Calculated properties

aluminum indium gallium arsenide (Al$_3$InGa$_2$As$_6$) (space group No. 1)
functional: PBE+D3
remark: doubtful: it includes the strain energy of another functional's geometry
mixing energy relative to In$_2$GaAs$_3$ and Al$_2$GaAs$_3$ in the Imm2 structure: 4.214 meV atom⁻¹